Calculated properties

Calculations on orthorhombic HfW$_2$O$_5$ (hafnium tungsten oxide) [Cmcm] with r2SCAN+U yield an enthalpy of formation of -2.28 eV atom⁻¹.
Calculations on monoclinic SrYSnSb$_3$ (strontium yttrium tin antimonide) [P2$_1$/m] with DFT (r2SCAN) yield an enthalpy of formation of -0.81 eV atom⁻¹.
Experimentally, CoF3 (R-3c) has a formation enthalpy of -2.03 eV/atom (single crystal, 298 K). Calculations on tetragonal CoF$_3$ (cobalt fluoride) [I4/mcm] with r2SCAN+U yield an enthalpy of formation of -2.11 eV atom⁻¹.
With DFT (r2SCAN), we obtain for Y2Zn2TaN5 [P1] an enthalpy of formation of -1.16 eV atom⁻¹.
Calculations on orthorhombic intermetallic LaMn$_2$Ni$_3$ [Cmmm] with DFT (r2SCAN) yield an enthalpy of formation of -0.21 eV atom⁻¹.
With DFT (r2SCAN), we obtain for triclinic Be$_2$B$_6$O$_{11}$ [P-1] an enthalpy of formation of -2.63 eV atom⁻¹.
With DFT (r2SCAN), we obtain for trigonal CaTiO (calcium titanium oxide) [P-3m1] an enthalpy of formation of -1.78 eV atom⁻¹.
Calculations on Mn5BeB2 [I4/mcm] with DFT (r2SCAN) yield an enthalpy of formation of -0.22 eV atom⁻¹.
Calculations on rhombohedral Pb$_2$SbI [R-3m] with r2SCAN+rVV10 yield an enthalpy of formation of -0.33 eV atom⁻¹.
With r2SCAN+U, we obtain for tetragonal TiRhCuAgO$_4$ [P4/nmm] an enthalpy of formation of -1.32 eV atom⁻¹.
With DFT (r2SCAN), we obtain for rhombohedral Fe$_2$Mn$_3$Ni$_4$Si$_3$O$_{16}$ [R3m] an enthalpy of formation of -2.00 eV atom⁻¹.
Calculations on trigonal Mn$_4$Fe$_3$Sb$_3$ (manganese iron antimonide) [P-3m1] with r2SCAN+rVV10 yield an enthalpy of formation of -0.04 eV atom⁻¹.
Calculations on monoclinic YCrNbO$_7$ (yttrium chromium niobium oxide) [P2$_1$/c] with r2SCAN+rVV10 yield an enthalpy of formation of -2.78 eV atom⁻¹.
Calculations on monoclinic intermetallic Nb$_2$InSn [Pm] with DFT (r2SCAN) yield an enthalpy of formation of -0.11 eV atom⁻¹.
Calculations on trigonal Ni$_2$GaAlS$_5$ (nickel gallium aluminum sulfide) [P-3m1] with r2SCAN+rVV10 yield an enthalpy of formation of -0.80 eV atom⁻¹.
Calculations on monoclinic Gd$_2$RuO$_5$ (gadolinium ruthenium oxide) [C2/m] with DFT (r2SCAN) yield an enthalpy of formation of -2.80 eV atom⁻¹.
Calculations on Sc2Te2S [Ibca] with r2SCAN+rVV10 yield an enthalpy of formation of -1.57 eV atom⁻¹.
Calculations on tetragonal RbAuCl$_3$ (rubidium gold chloride) [I4/mmm] with HSEsol yield an enthalpy of formation of -1.09 eV atom⁻¹.
With r2SCAN+rVV10, we obtain for Y2FeS5 [P21] an enthalpy of formation of -1.67 eV atom⁻¹.
Calculations on B2 MnV with OFR2 yield an enthalpy of formation of -0.33 eV atom⁻¹.
With r2SCAN+rVV10, we obtain for orthorhombic FeGa$_2$Te$_5$ (iron gallium telluride) [Pmn2$_1$] an enthalpy of formation of -0.24 eV atom⁻¹.
Calculations on monoclinic Li$_3$CuBeS$_3$ (lithium copper beryllium sulfide) [Cm] with DFT (r2SCAN) yield an enthalpy of formation of -1.11 eV atom⁻¹.
Calculations on orthorhombic MgInSi (magnesium indium silicide) [Cmcm] with DFT (r2SCAN) yield an enthalpy of formation of -0.04 eV atom⁻¹.
Calculations on cubic LiNi$_4$O$_8$ (lithium nickel oxide) [F-43m] with DFT (r2SCAN) yield an enthalpy of formation of -1.12 eV atom⁻¹.
Calculations on rhombohedral CoAlO$_3$ (cobalt aluminum oxide) [R32] (treated as non-magnetic) with DFT (r2SCAN) yield an enthalpy of formation of -2.29 eV atom⁻¹.
With DFT (r2SCAN), we obtain for tetragonal CaMn$_4$C$_3$ (calcium manganese carbide) [P4/mmm] an enthalpy of formation of 0.04 eV atom⁻¹.
In the lab, VS (B8, P63/mmc) shows a formation enthalpy of -188 kJ/mol (298 K). With DFT (r2SCAN), we obtain for orthorhombic VS (vanadium sulfide) [Pmmn] an enthalpy of formation of -1.21 eV atom⁻¹.
Calculations on tetragonal BaMn$_2$N$_2$ (barium manganese nitride) [I4/mmm] with DFT (r2SCAN) yield an enthalpy of formation of -0.67 eV atom⁻¹.
Calculations on trigonal GaSn$_3$As$_5$ (gallium tin arsenide) [P3m1] with r2SCAN+rVV10 yield an enthalpy of formation of -0.13 eV atom⁻¹.
With DFT (r2SCAN), we obtain for Ag3Al [I4/mmm] (no spin) an enthalpy of formation of -0.03 eV atom⁻¹.
Calculations on Bi3NiO6 [P-1] with r2SCAN+U+rVV10 yield an enthalpy of formation of -1.26 eV atom⁻¹.
Calculations on rhombohedral intermetallic Th$_3$Mo$_2$Os$_5$ [R-3m] with DFT (r2SCAN) yield an enthalpy of formation of -0.09 eV atom⁻¹.